Computed values

1. LaTaRu2 (P4/mmm, tetragonal): r2SCAN meta-GGA resistivity–mean free path product along the worst axis 11.5 ×10⁻¹⁶ Ω m²
2. La2NiSe (Cmcm, orthorhombic): r2SCAN+rVV10 resistivity–mean free path product along the worst axis 78.2 ×10⁻¹⁶ Ω m²
3. BaZn5 (P6/mmm, hexagonal): r2SCAN meta-GGA resistivity–mean free path product along the worst axis 14.9 ×10⁻¹⁶ Ω m²
4. Y2NiCu3Ge4 (P-4m2, tetragonal): r2SCAN meta-GGA resistivity–mean free path product along the worst axis 18.7 ×10⁻¹⁶ Ω m²
5. Zr7Pd3 (P6_3mc, hexagonal): r2SCAN meta-GGA resistivity–mean free path product along the worst axis 47.5 ×10⁻¹⁶ Ω m²
6. Sr2NiPt3Ge4 (P-4m2, tetragonal): r2SCAN meta-GGA resistivity–mean free path product along the worst axis 45.6 ×10⁻¹⁶ Ω m²
7. CrPd6Au (P4/mmm): r2SCAN meta-GGA resistivity–mean free path product along the worst axis 16.2 ×10⁻¹⁶ Ω m²
8. CaCo2Si2N (I4/mmm, tetragonal): r2SCAN meta-GGA resistivity–mean free path product along the worst axis 26.7 ×10⁻¹⁶ Ω m², spin polarization of the current 12 %
9. PtGaAl4 (I41/amd): r2SCAN meta-GGA resistivity–mean free path product along the worst axis 17.1 ×10⁻¹⁶ Ω m²
10. LaNiRhGe2 (P4/nmm, tetragonal): r2SCAN meta-GGA resistivity–mean free path product along the worst axis 66.6 ×10⁻¹⁶ Ω m²
11. Zr6WGa2 (P-62m, hexagonal): r2SCAN meta-GGA resistivity–mean free path product along the worst axis 31.2 ×10⁻¹⁶ Ω m²
12. Pd2RuSe2 (Ibam, orthorhombic): r2SCAN meta-GGA resistivity–mean free path product along the worst axis 44.1 ×10⁻¹⁶ Ω m²
13. Ca2AgGa12 (P4/nbm, tetragonal): r2SCAN meta-GGA resistivity–mean free path product along the worst axis 78.1 ×10⁻¹⁶ Ω m²
14. LaY2Sb3 (P-3m1, trigonal): r2SCAN+rVV10 resistivity–mean free path product along the worst axis 92.2 ×10⁻¹⁶ Ω m²
15. FeCo4 (I4/mmm): r2SCAN meta-GGA resistivity–mean free path product along the worst axis 8.43 ×10⁻¹⁶ Ω m², spin polarization of the current 62 %
16. MgGa2Ge (P4/mmm, tetragonal): r2SCAN meta-GGA resistivity–mean free path product along the worst axis 7.42 ×10⁻¹⁶ Ω m²